DFT results

B2 Pd5 (C2/c, No. 15) (r2SCAN-relaxed structure, b < c < a) was studied in r²SCAN+SOC + Boltzmann transport with a constant mean free path (remark: the same calculation in r2SCAN missed its lab check; a component's sign depends on the scattering that is assumed), where its directionally averaged low-field Hall coefficient R0 at T = 295 K equals 1.03 ×10⁻¹⁰ m³/C.

Within PBEsol + Boltzmann transport with a constant relaxation time, Ca1 Ni2 Si2 (I4/mmm, No. 139) (after r2SCAN structural relaxation) (remark: the same calculation in r2SCAN missed its lab check on Hall coefficients for a constant mean free path) is found to have an initial slope dρ_H/dB of the ordinary Hall resistivity for B ∥ a at 295 K (negative if electron-like) of 1.04 ×10⁻¹⁰ m³/C, a low-field ordinary RH (295 K, H ∥ c) of 0.484 ×10⁻¹⁰ m³/C and a directionally averaged low-field Hall coefficient R0 at T = 295 K of 0.852 ×10⁻¹⁰ m³/C.

O4 Pd3 Sr1 (Pm-3n, No. 223) (after r2SCAN structural relaxation) was studied in PBEsol + Boltzmann transport with a constant mean free path (remark: the same calculation in r2SCAN missed its lab check; it has a gap, or nearly one, in some functional, so may be no metal), where its low-field Hall coefficient R0 at T = 295 K equals -9.79 ×10⁻¹⁰ m³/C.

Within PBEsol + Boltzmann transport with a constant relaxation time, Be1 Pd3 (Cmcm, No. 63) (DFT-r2SCAN optimised structure, a0 < c0 < b0) (remark: the same calculation in r2SCAN missed its lab check on Hall coefficients for a constant mean free path) is found to have an initial slope dρ_H/dB of the ordinary Hall resistivity for B ∥ a at 295 K (negative if electron-like) of -1.89 ×10⁻¹⁰ m³/C, an ordinary Hall effect (OHE) coefficient in a weak b-axis magnetic field at 295 K (negative for electrons) of -2.62 ×10⁻¹⁰ m³/C, a low-field ordinary RH (295 K, H ∥ c) of -1.56 ×10⁻¹⁰ m³/C and a directionally averaged low-field Hall coefficient R0 at T = 295 K of -2.02 ×10⁻¹⁰ m³/C.

Within LAK + Boltzmann transport with a constant relaxation time, Au5 K3 Pb1 (Imma, No. 74) (DFT-r2SCAN optimised structure, a0 < c0 < b0) (remark: the same calculation in r2SCAN missed its lab check on Hall coefficients for a constant mean free path; a component's sign depends on the scattering that is assumed; so anisotropic that a polycrystal's value can lie far from the mean) is found to have an initial slope dρ_H/dB of the ordinary Hall resistivity for B ∥ a at 295 K (negative if electron-like) of -53.8 ×10⁻¹⁰ m³/C, an ordinary Hall effect (OHE) coefficient in a weak b-axis magnetic field at 295 K (negative for electrons) of 4.39 ×10⁻¹⁰ m³/C, a low-field ordinary RH (295 K, H ∥ c) of -15.0 ×10⁻¹⁰ m³/C and a directionally averaged low-field Hall coefficient R0 at T = 295 K of -21.5 ×10⁻¹⁰ m³/C.

Within r²SCAN+SOC + Boltzmann transport with a constant mean free path, B2 MgRh (after r2SCAN structural relaxation) (remark: the same calculation in r2SCAN missed its lab check) is found to have a low-field Hall coefficient R0 at T = 295 K of 0.955 ×10⁻¹⁰ m³/C.

Within LAK + Boltzmann transport with a constant relaxation time, PdSn3 (Cmce) (r2SCAN structure, axes b < c < a) (remark: the same calculation in r2SCAN missed its lab check on Hall coefficients for a constant mean free path) is found to have an initial slope dρ_H/dB of the ordinary Hall resistivity for B ∥ a at 295 K (negative if electron-like) of -7.26 ×10⁻¹⁰ m³/C, an ordinary Hall effect (OHE) coefficient in a weak b-axis magnetic field at 295 K (negative for electrons) of 1.81 ×10⁻¹⁰ m³/C, a low-field ordinary RH (295 K, H ∥ c) of -1.23 ×10⁻¹⁰ m³/C and a directionally averaged low-field Hall coefficient R0 at T = 295 K of -2.22 ×10⁻¹⁰ m³/C.

Ca1 Ir3 Si7 (R-3c, No. 167) (after r2SCAN structural relaxation) was studied in r²SCAN+SOC + Boltzmann transport with a constant mean free path (remark: the same calculation in r2SCAN missed its lab check), where its initial slope dρ_H/dB of the ordinary Hall resistivity for B ∥ a at 295 K (negative if electron-like) equals 2.79 ×10⁻¹⁰ m³/C, its low-field ordinary RH (295 K, H ∥ c) equals 6.73 ×10⁻¹⁰ m³/C and its directionally averaged low-field Hall coefficient R0 at T = 295 K equals 4.10 ×10⁻¹⁰ m³/C.

CsCl-type CaTl (after r2SCAN structural relaxation) was studied in LAK + Boltzmann transport with a constant relaxation time (remark: the same calculation in r2SCAN missed its lab check on Hall coefficients for a constant mean free path), where its low-field Hall coefficient R0 at T = 295 K equals 0.320 ×10⁻¹⁰ m³/C.

Cu4 Ge4 Lu3 (Immm, No. 71) (r2SCAN-relaxed structure, a < b < c) was studied in HSE06 + Boltzmann transport with a constant mean free path (remark: the same calculation in r2SCAN missed its lab check; a component's sign depends on the scattering that is assumed; so anisotropic that a polycrystal's value can lie far from the mean), where its initial slope dρ_H/dB of the ordinary Hall resistivity for B ∥ a at 295 K (negative if electron-like) equals 5.32 ×10⁻¹⁰ m³/C, its ordinary Hall effect (OHE) coefficient in a weak b-axis magnetic field at 295 K (negative for electrons) equals 7.24 ×10⁻¹⁰ m³/C, its low-field ordinary RH (295 K, H ∥ c) equals 11.1 ×10⁻¹⁰ m³/C and its directionally averaged low-field Hall coefficient R0 at T = 295 K equals 7.89 ×10⁻¹⁰ m³/C.

Pd2 Zr1 (I4/mmm, No. 139) (after r2SCAN structural relaxation) was studied in HSE06 + Boltzmann transport with a constant mean free path (remark: the same calculation in r2SCAN missed its lab check; the lattice has imaginary phonons at 295 K in one or more functionals; the mean Hall coefficient's sign depends on the scattering that is assumed; so anisotropic that a polycrystal's value can lie far from the mean), where its initial slope dρ_H/dB of the ordinary Hall resistivity for B ∥ a at 295 K (negative if electron-like) equals -1.80 ×10⁻¹⁰ m³/C, its low-field ordinary RH (295 K, H ∥ c) equals 2.93 ×10⁻¹⁰ m³/C and its directionally averaged low-field Hall coefficient R0 at T = 295 K equals -0.220 ×10⁻¹⁰ m³/C.

LaRu2Al2B (P4/mmm) (r2SCAN structure) was studied in LAK + Boltzmann transport with a constant relaxation time (remark: the same calculation in r2SCAN missed its lab check on Hall coefficients for a constant mean free path), where its initial slope dρ_H/dB of the ordinary Hall resistivity for B ∥ a at 295 K (negative if electron-like) equals 8.11 ×10⁻¹⁰ m³/C, its low-field ordinary RH (295 K, H ∥ c) equals 2.24 ×10⁻¹⁰ m³/C and its directionally averaged low-field Hall coefficient R0 at T = 295 K equals 6.16 ×10⁻¹⁰ m³/C.

Within r²SCAN+SOC + Boltzmann transport with a constant mean free path, L21 AgAuZn2 (after r2SCAN structural relaxation) (remark: the same calculation in r2SCAN missed its lab check) is found to have a low-field Hall coefficient R0 at T = 295 K of 0.521 ×10⁻¹⁰ m³/C.

Pd2Si (P-62m) (r2SCAN structure) was studied in PBEsol + Boltzmann transport with a constant relaxation time (remark: the same calculation in r2SCAN missed its lab check on Hall coefficients for a constant mean free path; the mean Hall coefficient's sign depends on the scattering that is assumed), where its initial slope dρ_H/dB of the ordinary Hall resistivity for B ∥ a at 295 K (negative if electron-like) equals 2.23 ×10⁻¹⁰ m³/C, its low-field ordinary RH (295 K, H ∥ c) equals -7.28 ×10⁻¹⁰ m³/C and its directionally averaged low-field Hall coefficient R0 at T = 295 K equals -0.938 ×10⁻¹⁰ m³/C.

Within PBEsol + Boltzmann transport with a constant mean free path, Ga2 La1 Ni1 (Cmmm, No. 65) (DFT-r2SCAN optimised structure, a0 < c0 < b0) (remark: the same calculation in r2SCAN missed its lab check; so anisotropic that a polycrystal's value can lie far from the mean) is found to have an initial slope dρ_H/dB of the ordinary Hall resistivity for B ∥ a at 295 K (negative if electron-like) of 2.02 ×10⁻¹⁰ m³/C, an ordinary Hall effect (OHE) coefficient in a weak b-axis magnetic field at 295 K (negative for electrons) of -0.019 ×10⁻¹⁰ m³/C, a low-field ordinary RH (295 K, H ∥ c) of 0.905 ×10⁻¹⁰ m³/C and a directionally averaged low-field Hall coefficient R0 at T = 295 K of 0.969 ×10⁻¹⁰ m³/C.

Mg5 Tl2 (Ibam, No. 72) (r²SCAN geometry, c < a < b setting) was studied in r²SCAN+SOC + Boltzmann transport with a constant mean free path (remark: the same calculation in r2SCAN missed its lab check), where its initial slope dρ_H/dB of the ordinary Hall resistivity for B ∥ a at 295 K (negative if electron-like) equals -3.27 ×10⁻¹⁰ m³/C, its ordinary Hall effect (OHE) coefficient in a weak b-axis magnetic field at 295 K (negative for electrons) equals -4.14 ×10⁻¹⁰ m³/C, its low-field ordinary RH (295 K, H ∥ c) equals 0.859 ×10⁻¹⁰ m³/C and its directionally averaged low-field Hall coefficient R0 at T = 295 K equals -2.18 ×10⁻¹⁰ m³/C.

Au3 Li1 Sn4 (P63mc, No. 186) (after r2SCAN structural relaxation) was studied in r²SCAN + Boltzmann transport with a constant relaxation time (remark: this method missed its lab check on Hall coefficients for a constant mean free path; so anisotropic that a polycrystal's value can lie far from the mean), where its initial slope dρ_H/dB of the ordinary Hall resistivity for B ∥ a at 295 K (negative if electron-like) equals 2.73 ×10⁻¹⁰ m³/C, its low-field ordinary RH (295 K, H ∥ c) equals 5.08 ×10⁻¹⁰ m³/C and its directionally averaged low-field Hall coefficient R0 at T = 295 K equals 3.52 ×10⁻¹⁰ m³/C.

Ge1 Mo1 Zr1 (Pnma, No. 62) (r2SCAN-relaxed structure, b < a < c) was studied in LAK + Boltzmann transport with a constant relaxation time (remark: the same calculation in r2SCAN missed its lab check on Hall coefficients for a constant mean free path; a component's sign depends on the scattering that is assumed), where its initial slope dρ_H/dB of the ordinary Hall resistivity for B ∥ a at 295 K (negative if electron-like) equals 0.084 ×10⁻¹⁰ m³/C, its ordinary Hall effect (OHE) coefficient in a weak b-axis magnetic field at 295 K (negative for electrons) equals -7.07 ×10⁻¹⁰ m³/C, its low-field ordinary RH (295 K, H ∥ c) equals 1.76 ×10⁻¹⁰ m³/C and its directionally averaged low-field Hall coefficient R0 at T = 295 K equals -1.74 ×10⁻¹⁰ m³/C.

La1 Ru1 Si2 (P21/m, No. 11) (r2SCAN-relaxed structure, b < a < c) was studied in PBEsol + Boltzmann transport with a constant relaxation time (remark: the same calculation in r2SCAN missed its lab check on Hall coefficients for a constant mean free path; a component's sign depends on the scattering that is assumed), where its directionally averaged low-field Hall coefficient R0 at T = 295 K equals 1.37 ×10⁻¹⁰ m³/C.

SrNi3Ge2 (P63/mmc) (r2SCAN structure) was studied in PBEsol + Boltzmann transport with a constant relaxation time (remark: the same calculation in r2SCAN missed its lab check on Hall coefficients for a constant mean free path; so anisotropic that a polycrystal's value can lie far from the mean), where its initial slope dρ_H/dB of the ordinary Hall resistivity for B ∥ a at 295 K (negative if electron-like) equals 2.31 ×10⁻¹⁰ m³/C, its low-field ordinary RH (295 K, H ∥ c) equals 1.06 ×10⁻¹⁰ m³/C and its directionally averaged low-field Hall coefficient R0 at T = 295 K equals 1.89 ×10⁻¹⁰ m³/C.

B1 Co1 W1 (Pnma, No. 62) (r2SCAN-relaxed structure, b < a < c) was studied in LAK + Boltzmann transport with a constant relaxation time (remark: the same calculation in r2SCAN missed its lab check on Hall coefficients for a constant mean free path), where its initial slope dρ_H/dB of the ordinary Hall resistivity for B ∥ a at 295 K (negative if electron-like) equals 5.65 ×10⁻¹⁰ m³/C, its ordinary Hall effect (OHE) coefficient in a weak b-axis magnetic field at 295 K (negative for electrons) equals 8.15 ×10⁻¹⁰ m³/C, its low-field ordinary RH (295 K, H ∥ c) equals -15.8 ×10⁻¹⁰ m³/C and its directionally averaged low-field Hall coefficient R0 at T = 295 K equals -0.671 ×10⁻¹⁰ m³/C.

Pd3 Se2 Tl2 (R-3m, No. 166) (after r2SCAN structural relaxation) was studied in HSE06 + Boltzmann transport with a constant mean free path (remark: the same calculation in r2SCAN missed its lab check), where its initial slope dρ_H/dB of the ordinary Hall resistivity for B ∥ a at 295 K (negative if electron-like) equals -2.61 ×10⁻¹⁰ m³/C, its low-field ordinary RH (295 K, H ∥ c) equals -5.71 ×10⁻¹⁰ m³/C and its directionally averaged low-field Hall coefficient R0 at T = 295 K equals -3.65 ×10⁻¹⁰ m³/C.

Within LAK + Boltzmann transport with a constant relaxation time, Ni3Ti-type TiPt3 (after r2SCAN structural relaxation) (remark: the same calculation in r2SCAN missed its lab check on Hall coefficients for a constant mean free path) is found to have an initial slope dρ_H/dB of the ordinary Hall resistivity for B ∥ a at 295 K (negative if electron-like) of 69.6 ×10⁻¹⁰ m³/C, a low-field ordinary RH (295 K, H ∥ c) of 156 ×10⁻¹⁰ m³/C and a directionally averaged low-field Hall coefficient R0 at T = 295 K of 98.5 ×10⁻¹⁰ m³/C.

Within HSE06 + Boltzmann transport with a constant mean free path, Ca2 Cu2 Ga1 (Immm, No. 71) (r2SCAN-relaxed structure, a < b < c) (remark: the same calculation in r2SCAN missed its lab check; the mean Hall coefficient's sign depends on the scattering that is assumed; so anisotropic that a polycrystal's value can lie far from the mean) is found to have an initial slope dρ_H/dB of the ordinary Hall resistivity for B ∥ a at 295 K (negative if electron-like) of -5.88 ×10⁻¹⁰ m³/C, an ordinary Hall effect (OHE) coefficient in a weak b-axis magnetic field at 295 K (negative for electrons) of 1.93 ×10⁻¹⁰ m³/C, a low-field ordinary RH (295 K, H ∥ c) of 2.93 ×10⁻¹⁰ m³/C and a directionally averaged low-field Hall coefficient R0 at T = 295 K of -0.341 ×10⁻¹⁰ m³/C.